Formula  System  Functional  Remark  ¹¹B Fermi contact term A_iso [MHz]  b(¹¹B) (A∥ = a + 2b) [MHz]  Nuclear quadrupole coupling constant of ¹¹B [MHz]  net unpaired spin inside the atomic Voronoi polyhedron [electrons]
h-BN  N antisite on the B site adjacent to a N antisite on the B site (NB–NB), at the measured lattice, charge -1, spin 1/2, about C1 symmetry, nucleus: B with 3 N at 1.43 to 1.44 Å, 2.43 Å from the atom with the most spin  PBEsol on HSE06 geometries  a lower, rearranged state exists  12.5  1.68  3.29  0.010